DFT (r2SCAN) gives B interstitial at the Σ5 (210)[001] symmetric tilt grain boundary in CsCl-type RuAl (solute at its minimum-energy site, area per solute 1.19 nm²) a shortest B-Ru distance from the solute of 2.03 Å, a shortest B-Al distance from the solute of 2.28 Å, a Bader charge of the B solute of -0.48 e and a Voronoi volume of the B solute of 9.8 Å³.

DFT (r2SCAN) predicts that boron at the coincidence interface joining Ru(0001) to bcc Ta(110) (ground-state site, 1 solute atom / 0.76 nm², 6:5 surface-cell match, in-plane rotation 19.5°, strain in Ta 0.2% and -1.8%) (remark: an idealized interface, with no sites tried inside the Ta) has a shortest B-Ru distance from the solute of 1.98 Å, a shortest B-Ta distance from the solute of 2.14 Å, a Bader charge of the B solute of -0.80 e and a Voronoi volume of the B solute of 10.2 Å³.